DFT results

Crystal	Symmetry	Case	Method	Remark	Result
TeSe₃O	#1	-	DFT (PBEsol)	-	electron effective mass m* 0.99 m0
PtLaO₄	#2	at the lattice parameters of LaNiO₄	hybrid DFT (HSE06)	doubtful: the run may have ended in a false, metastable or unconverged electronic or spin state	lowest optical phonon frequency at Γ (imaginary shown as negative) 84.91 cm^-1
W₄Ti	#166	-	hybrid DFT (HSE06)	-	calculated energy gap 0.0 eV
AgCuAu₂Sc₂	#139	-	DFT (PBEsol)	-	K_0 124 GPa
KNa2TlCl4	P2/m	-	PET-OMat-S+D3(BJ) (machine-learned potential)	-	K_0 23 GPa
ZnNaRbSe₂	#119	-	RS-DDH	-	calculated energy gap 2.6 eV
KInS	P21/m	+3% biaxial strain in the (001) plane	HISS+SOC	-	calculated direct band gap 2.081 eV
Ba₃Br₂Cl₄	#38	-	revPBE0	-	calculated energy gap 6.5 eV
CdMgGe₂As₄	#82	under uniaxial strain of -1% in the [100] direction	PBE0	-	volume per atom 25 Å3/atom
Ba4Se3Te	I4/mmm	-	PBEsol+D3	-	volume per atom 36 Å3/atom
ZnCuAgAu	#216	-	MS2	-	volume per atom 15 Å3/atom
Ta3Mo	P4/mmm	-	hybrid DFT (HSE06)	-	density of states N(E) averaged over approximately E_F ± 0.4 eV 0.926 states/eV per atom
Ti₃SnC₂Ge₂	#25	-	DFT (PBEsol)	-	density 5.002 g/cc; average distance from each atom to its closest neighbor 2.165 Å; a-axis length 3.310 Å; cell length b 3.347 Å; lattice parameter c 12.93 Å; average of the 2 shortest interatomic distances from the Ti site 1.972 Å
AuNbTa₂	#123	-	hybrid DFT (HSE06)	-	Debye characteristic temperature from elastic data 258.9 K
4H-Ge	-	under uniaxial strain of -0.8% in the [112̄0] direction	r2SCAN0	-	calculated direct band gap 1.390 eV
GaNi₂Co	#123	under uniaxial strain of -3% in the [001] direction	DFT (PBEsol)	without LO-TO splitting	maximum zone-center phonon frequency (no LO-TO splitting) 287 cm^-1
W3MoS4O4	Pm	-2% uniaxial strain along [100]	rVV10	-	volume per atom 15 Å3/atom
Pb₂Ag₄S₂Te₃Se	#1	at the lattice parameters of Ag₄Sn₂S₂Te₃Se	AM05	-	density of states N(E) averaged over approximately E_F ± 0.4 eV 0.569 states/eV per atom
NiRh₂Sc	#123	at the lattice parameters of ScRh₂Pt	DFT-LDA	-	density of states N(E) averaged over approximately E_F ± 0.2 eV 1.199 states/eV per atom; average band velocity magnitude at E_F 3.084 10⁵ m/s; largest local magnetic moment (spin contribution) 0.000 μ_B
ZnNaAs	#187	-	DFT (PBEsol)	-	volume per atom 22 Å3/atom
Al₄SiGe₃P₄	#8	+2% equibiaxial strain in (001), other strain components zero	MACE-MPA-0+D3(BJ) (machine-learned potential)	-	energy difference ΔE with respect to the unstrained lattice 10.74 meV/atom; mean in-plane stress σ_∥ (positive = tensile) 3.910 GPa
AuHf₂C	#160	-	PET-OMAD-S (machine-learned potential)	-	c44 53.34 GPa; polycrystalline Poisson's ratio ν (Hill average) 0.326; longitudinal sound velocity v_l (polycrystalline) 4.004 km/s; polycrystalline shear wave velocity 2.035 km/s; Debye characteristic temperature from elastic data 269.5 K
AgRbSi₂	#123	-	r2SCAN+D3(BJ)	-	volume per atom 45 Å3/atom
NiZrSi	#189	-	MACE-MPA-0 (machine-learned potential)	-	c44 131.7 GPa; polycrystalline Poisson's ratio ν (Hill average) 0.290; longitudinal sound velocity v_l (polycrystalline) 6.526 km/s; polycrystalline shear wave velocity 3.549 km/s; Debye characteristic temperature from elastic data 476.6 K